Computed values

| Crystal | Symmetry | System | Method | Remark | Result |
|---|---|---|---|---|---|
| NiSi2 | Fm-3m, No. 225 | C1 fluorite lattice, fully relaxed shear along [110] on the (001) plane | r2SCAN | past the peak, where the crystal may have given way; past the first instability in r2SCAN | normal strain εn across the shear plane at γ = 40.2% 19.4 % |
| Be | P63/mmc, No. 194 | fully relaxed (10-10)[-12-10] shear deformation | r2SCAN | - | normal strain εn across the shear plane at γ = 1.4% 0.0 %; normal strain εn across the shear plane at γ = 3.5% 0.2 %; normal strain εn across the shear plane at γ = 7% 0.7 %; normal strain εn across the shear plane at γ = 10.5% 1.6 %; normal strain εn across the shear plane at γ = 12.2% 2.1 %; normal strain εn across the shear plane at γ = 14% 2.6 % |
| WSe2 | P63/mmc | 2H polytype, in shear on (0001) along [2-1-10], other stresses relaxed | r2SCAN+rVV10 | - | normal strain εn across the shear plane at γ = 8.8% 1.5 %; normal strain εn across the shear plane at γ = 10.5% 1.8 % |
| ZrN | Fm-3m, No. 225 | (110) biaxial tension, equal in-plane strains, zero out-of-plane normal stress | r2SCAN | past the first instability in r2SCAN | ε⊥ at biaxial strain ε∥ = 22% -9.0 %; ε⊥ at biaxial strain ε∥ = 24% -9.4 %; ε⊥ at biaxial strain ε∥ = 26% -9.8 %; ε⊥ at biaxial strain ε∥ = 28% -10.4 %; ε⊥ at biaxial strain ε∥ = 30% -11.3 % |
| Ti5Si3 | P63/mcm, No. 193 | Mn5Si3-type phase, under pure shear stress on (01-10) along [2-1-10] | r2SCAN | run without spin, though a magnetic state lies lower at the highest stress | normal strain εn across the shear plane at γ = 21% 2.2 %; normal strain εn across the shear plane at γ = 24.5% 3.0 %; normal strain εn across the shear plane at γ = 28% 4.0 %; normal strain εn across the shear plane at γ = 29.8% 4.5 % |
| SiO2 | P41212, No. 92 | low cristobalite, (010)[100] shear, all other stress components relaxed | r2SCAN | - | normal strain εn across the shear plane at γ = 42% -9.1 %; normal strain εn across the shear plane at γ = 45.5% -10.2 %; normal strain εn across the shear plane at γ = 49% -11.3 %; normal strain εn across the shear plane at γ = 52.5% -12.4 % |
| Al3V | I4/mmm, No. 139 | D022 structure, shear on the (010) plane in the [100] direction, remaining stresses relaxed to zero | r2SCAN | - | normal strain εn across the shear plane at γ = 21% 6.0 %; normal strain εn across the shear plane at γ = 24.5% 8.3 %; normal strain εn across the shear plane at γ = 28% 10.8 %; normal strain εn across the shear plane at γ = 31.5% 14.0 % |
| Ru | P63/mmc, No. 194 | fully relaxed (10-11)[-12-10] shear deformation | r2SCAN | past the first instability in r2SCAN | normal strain εn across the shear plane at γ = 14% 1.4 %; normal strain εn across the shear plane at γ = 17.5% 2.2 %; normal strain εn across the shear plane at γ = 18.8% 2.5 %; normal strain εn across the shear plane at γ = 21% 3.1 %; normal strain εn across the shear plane at γ = 24.5% 6.3 % |